Simulation summary

When orthorhombic ordered W0.25Mo0.75S2 [Imm2, No. 44] (ε_biax = -1% in the (010) plane) is calculated with PBE+D3(BJ), the calculated band gap is 0.80 eV.
When trigonal Hf2ZrO6 [P-3m1, No. 164] is calculated with HSE03, the calculated band gap is 4.97 eV.
We ran HSE06@PBE on a sheet of SbNbC2 (+2.4% uniaxial strain in its plane, at right angles to a shortest lattice vector) and found that its calculated band gap is 1.32 eV.
When trigonal CaAs2O6 [P-31m, No. 162] is calculated with GW (G₀W₀@PBE), the calculated band gap is 5.50 eV.